Simulation summary

Mn-doped Ir Σ5 (310)[001] symmetric tilt grain boundary (fcc), lowest-energy site, one solute atom per 0.94 nm²
functional: r2SCAN
distance from the Mn solute to the nearest Ir atom: 2.74 Å
Q_Bader(Mn solute): 1.05 e
Hirshfeld-partitioned magnetic moment of solute Mn: 3.89 Bohr magnetons
Voronoi volume of the Mn solute: 17.2 Å3